Calculated properties

[HISS] an O vacancy near the interface of SiO2 on Si0.75Ge0.25(001) strained to Si, 5.6 Å into the amorphous SiO2 from interface 2, at a site bonded to 2 Si (remark: one site in one model; shallow levels aren't counted): sole stable charge state within the Si0.75Ge0.25 band gap = 0.00 e
[TASK] Si dangling bond (backed by two Ge and one O) with added O near the interface of HfO2/SiO2 on Si0.75Ge0.25(001) strained to Si, 0.4 Å into the Si0.75Ge0.25 from interface 4, lower (001) face of Si0.75Ge0.25 against SiO2 (remark: one site in one model; shallow levels aren't counted; a lower structure may be missing; the passivant also bonds to other atoms; includes a wider rearrangement of the stack): sole stable charge state within the Si0.75Ge0.25 band gap = -1 e